Within PBE, ordered W0.75Mo0.25Si2 (Cmmm) is found to have a min. optical phonon freq. at Γ (imag. as negative) of 116.7 cm⁻¹.